First-principles data

crystal & symmetry & case & theory & remark & result \\
\hline
a 6-atom Ir cluster on Si(111), with one CH3 on each top Si atom & - & lowest form found, unreacted with the surface & r2SCAN+rVV10 & this method missed its lab check; may include a change of the surface itself; an atom lies within the surface; includes the cost of raising sunken adatoms to the surface; a larger cell may hold a lower, longer shape; rests on an intact structure that is metastable against reacting with the surface & binding energy per atom against isolated adatoms (positive if bound) -1.48 eV \\
the reaction Al(CH3)2Cl* → Al(CH3)2* + Cl* on Al-terminated RuAl(100) precovered with 5.6 Cl per nm² & - & 1.07 nm² cell & rev-vdW-DF2 & this method missed its lab check on clean surfaces' barriers; the search may have missed a lower arrangement of the layer; any barrier to entering the layer is left out; only an estimate, as no saddle converged & energy of the transition state relative to the gas-phase reactant -0.66 eV \\
reaction Ir(EtCp)(chd)* → Ir(chd)* + (EtCp)* on Ir(111) precovered with 5.0 O per nm² & - & 1.61 nm² cell, chd: 1,3-cyclohexadiene & RPBE//rev-vdW-DF2 & an adsorbed state may be short-lived; DFT didn't follow the whole path; the reactant is unbound in this method, so this means little & activation barrier from the adsorbed reactant 1.87 eV \\
P21/c monoclinic phase of ZrO$_2$ with Sn dopants occupying 6.25% of cation sites & - & clamped to the polar phase's (001) plane at +2% biaxial strain, in its own lowest orientation, one quasi-random Zr30Sn2O64 cell & PBEsol & not checked against measurements & theoretical band gap (counting any defect levels) 3.41 eV \\
non-crystalline Si$_2$N$_2$O & - & reaction Si-O + CH3OH → Si-OCH3 + H-O of one molecule with one Si-O bond, at one 1.64 Å bond picked as typical, with the attacked Si bonded to 1 O and 3 N, and the leaving O to 2 Si at an angle of 114° to the bond & transition-state theory on r2SCAN+rVV10 & not checked against measurements; a learned potential made the glass; other bonds change too; the attacked bond doesn't fully break; a higher saddle may lie on the way; no tunnelling or back reaction & log10 of the rate per bond in s⁻¹ (in equilibrium with the gas at 1 bar, 400 °C) -21.8; log10 of the rate per bond in s⁻¹ (in equilibrium with the gas at 1 bar, 900 °C) -11.1 \\
the aqueous oxidation of the Ge-Ge bond of Ge(OH)3-GeH3 (a cluster model of germanium) by H2O2 with F⁻ & - & 3 further explicit waters, etchant at 1 mol/L, its parts already together, multistep oxidation & LC-ωPBE-D3(BJ)/SMD//B3LYP-D4 & this method missed its lab check; the change with temperature is unreliable; ωB97M-V's barriers for Ge and SiGe are far above those from measured etch rates & log10 of the Eyring rate per bond in s⁻¹ (80 °C, 1 mol/L of preassociated etchant) -10.0 \\
zinc-blende Si$_{0.5}$Ge$_{0.5}$ & - & Tc at the Si position (Tc$_{Si}$), an ordered alloy, charge 0, spin 1/2, about D2d symmetry, nucleus: Tc with 4 Ge at 2.42 to 2.43 Å, part of the defect and with the most spin & r2SCAN on HSE06 geometries & - & net spin on the atom (in its Voronoi cell) 1.000 electrons \\
amorphous In-Ga-Zn-O (In:Ga:Zn = 1:4:1) & - & O atom (bonded to 3 Ga; 3.65 Å from the defect) at interstitial H (charge +1; as a hydroxyl; nearest metals Zn at 2.5 Å, Ga at 2.5 Å, Ga at 2.6 Å, Zn at 2.6 Å and Ga at 2.7 Å) & r2SCAN & such values missed their lab check; a learned potential made the glass & quadrupole coupling C_Q of ¹⁷O 4.77 MHz; field-gradient asymmetry η 0.74 \\
an O vacancy with added 2 H near the interface of Al2O3 on Al0.25Ga0.75N(0001) & - & 0.8 Å into the amorphous Al2O3 from interface 1, the Ga face, (0001), of Al0.25Ga0.75N against Al2O3 & HSE06 & one site in one model; a nearby site is lower; a lower state of another sort isn't counted; a lower structure may be missing; not checked against measurements & binding energy (positive if bound) relative to 2 free H atoms (charge +2 before and after) 4.74 eV; binding energy (positive if bound) relative to 2 free H atoms (Fermi level at mid-gap of Al0.25Ga0.75N) 4.74 eV \\
C & Fd-3m & Cu at an interstitial site (Cu$_{i}$), neutral, 1 unpaired electron, 1e20 defects/cm³ & r2SCAN + T-matrix and Boltzmann transport & this method missed its lab check; leaves out scattering by the defect's spin or reorientation; rough, as its electronic state depends on the k-points; rough, as an atom is too loosely held to be harmonic; the force constants are rough & mean phonon-defect scattering rate (4 THz) 4.9 ns⁻¹; mean phonon-defect scattering rate (6 THz) 370 ns⁻¹; mean phonon-defect scattering rate (8 THz) 320 ns⁻¹; mean phonon-defect scattering rate (12 THz) 160 ns⁻¹; mean phonon-defect scattering rate (16 THz) 210 ns⁻¹; mean phonon-defect scattering rate (24 THz) 170 ns⁻¹ \\
NbAl3 & I4/mmm & Pt migration by the vacancy mechanism, on Al's site, paired with a vacancy of Al & optB86b-vdW on r2SCAN geometries & the same calculation in r2SCAN missed its lab check & activation energy of diffusion at a fixed vacancy concentration 2.27 eV \\
Ge(100)-(2×1) with coadsorbed SH and H (one pair per dimer, all SH along one edge of the dimer row) & - & band of the Ge-S stretch of SH bonded to Ge (2 modes per cell) at the reacting site before the step S-H* + SiMe3(NMe2) → S-SiMe3* + HNMe2, 1.3 nm² cell & r2SCAN+rVV10 & - & mean length of the stretching bonds 2.256 Å; Cartesian force constant between the bond's two atoms (along the bond) 9.8 eV/Å² \\
a single B adatom on bare NiAl(110) & - & - & rev-vdW-DF2 & the same calculation in r2SCAN+rVV10 missed its lab check on barriers & hopping diffusion barrier in the easiest direction 1.423 eV \\
the reactant complex of the gas-phase reaction MoOF4 + Si(OSiH3)3 → MoF4 + Si(O)(OSiH3)3 & - & doublet; second reactant: a molecular model of an E′ centre, which is a threefold Si with an unpaired electron; surface modeled: silica & PBE0-D3(BJ)//ωB97X-D3(BJ) & not checked against measurements & enthalpy at 298 K relative to the separated reactants -16.3 kJ/mol \\
reduced-density amorphous InGaZnO$_4$ (ρ = 4.75 g cm⁻³) & - & In atom (neighbours O at 2.05, 2.11, 2.13, 2.14 and 2.23 Å; nearest metal Zn at 2.94 Å; 4.37 Å from the defect) at an O vacancy holding one H (charge 0; as H on metal; the missing O was bonded to 2 In, 1 Ga and 1 Zn; nearest metals In at 1.9 Å, In at 2.5 Å, Zn at 2.6 Å, Ga at 2.9 Å and Zn at 3.4 Å) & r2SCAN & a learned potential made the glass; it may ionize in a larger cell; this form is never the stable one in HSE06 & net s spin on the atom (in its PAW sphere) 0.005 electrons; net p spin on the atom (in its PAW sphere) -0.001 electrons; net d spin on the atom (in its PAW sphere) 0.000 electrons \\
amorphous GaZnO_x (Ga/Zn = 5/1) & - & Ga atom (bonded to 5 O; to 4 O without the defect; 3.67 Å from the defect) at an O vacancy (charge +2; the missing O was bonded to 2 Ga and 1 Zn; nearest metals Zn at 2.2 Å, Ga at 2.4 Å, Ga at 2.9 Å, Zn at 3.3 Å and Ga at 3.3 Å) & LAK on r2SCAN geometries & such values missed their lab check; a learned potential made the glass; includes a lasting rearrangement of the glass & quadrupole coupling C_Q of ⁷¹Ga 17.2 MHz \\
a Ga vacancy with added 3 H near the interface of Al2O3 on GaN(0001) & - & 0.8 Å into the GaN from interface 1, the Ga face, (0001), of GaN against Al2O3 & HSE06 & one site in one model; a broken-symmetry spin state; not checked against measurements & binding energy (positive if bound) relative to 3 free H atoms (charge 0 before and after) 14.23 eV \\
the reaction SiH2Cl2* → SiHCl2* + H* on Si-terminated IrSi(011) (axes b < a < c) precovered with 8.9 Cl per nm² & - & 1.57 nm² cell & harmonic transition-state theory on r2SCAN+rVV10//rev-vdW-DF2 & the same calculation in rev-vdW-DF2 missed its lab check on clean surfaces' barriers & log10 of the forward rate constant in s⁻¹ (200 °C) 3.1; log10 of the forward rate constant in s⁻¹ (300 °C) 4.5; log10 of the forward rate constant in s⁻¹ (400 °C) 5.5; log10 of the reaction probability per collision from the gas (300 °C, if the layer doesn't block it) -8.5 \\
amorphous InZnO_x (In/Zn = 1/1) & - & O atom (bonded to 1 In and 3 Zn; 3.98 Å from the defect) at interstitial H (charge +1; as a hydroxyl; nearest metals Zn at 2.5 Å, Zn at 2.5 Å, In at 2.7 Å, In at 3.0 Å and In at 3.0 Å) & HSE06 on r2SCAN geometries & such values missed their lab check; a learned potential made the glass & quadrupole coupling C_Q of ¹⁷O -2.63 MHz \\
amorphous GaZnO_x (Ga/Zn = 1/5) & - & Zn atom (bonded to 4 O; 3.43 Å from the defect) at an O vacancy holding one H (charge +1; as H on metal; the missing O was bonded to 1 Ga and 3 Zn; nearest metals Zn at 1.7 Å, Zn at 2.1 Å, Zn at 2.2 Å, Ga at 3.0 Å and Zn at 3.4 Å) & LAK on r2SCAN geometries & such values missed their lab check; a learned potential made the glass & quadrupole coupling C_Q of ⁶⁷Zn 32.2 MHz \\
a-ZrO$_2$ on a-Al$_2$O$_3$ & - & O atom (bonded to 3 Al at 1.80 to 1.85 Å; 4.0 Å from the defect's centre; 2.8 Å into the amorphous Al2O3 from the interface) at an O vacancy (charge +2; 0.5 Å into the amorphous Al2O3 from the interface) in a stack & PBEsol ΔSCF on HSE06 geometries & atoms' shifts narrowly missed their lab check; one small model of the interface; includes a wider rearrangement of the stack; includes this model's interface dipole & final-state (screening) part of the O 1s shift (relative to the mean line inside the amorphous ZrO2 without the defect) 1.15 eV \\
T-phase (P42/nmc) HfO$_2$ (001) film with 2 layers of metal ions and vacuum on both sides & - & indexed on a 3.6 × 3.6 × 5.2 Å cell, with 2 H2O taken up on each face per 25 Å² cell & r2SCAN on r2SCAN+rVV10 geometries & not checked against measurements; it may have no barrier to the lower form; sensitive to the arrangement of H; only metastable & magnitude of the difference between its faces' vacuum levels 0.49 eV \\
CaO & Fm-3m & cleavage on the (100) plane, cut between atomic planes 2.40 Å apart, with Ca and O outermost on both sides & r2SCAN & - & rigid separation energy (at a rigid opening of 0.15 Å) 0.072 J/m²; rigid separation energy (at a rigid opening of 0.3 Å) 0.229 J/m²; rigid separation energy (at a rigid opening of 0.45 Å) 0.415 J/m²; rigid separation energy (at a rigid opening of 0.6 Å) 0.599 J/m²; rigid separation energy (at a rigid opening of 0.8 Å) 0.820 J/m²; rigid separation energy (at a rigid opening of 1.05 Å) 1.043 J/m² \\
clean Ni(111) single-crystal surface & - & ordered monolayer of the carboxylic acid C12H24O3 (R-COOH → RCOO* + ½ H2, R = 11-hydroxyundecyl), 4.81 molecules per nm², 1 per cell & r2SCAN+rVV10 on rev-vdW-DF2 geometries & not checked against measurements & reaction energy per molecule (from the uncoated surface and the gas, negative if favourable) -2.13 eV; work function of the uncoated surface 5.02 eV \\